Crystal & Space group & Functional & Calculated VBM–CBM gap [eV] \\
\hline
ilmenite-type ZnSiO3 & R-3 & DD-RSH-CAM & 7.90 \\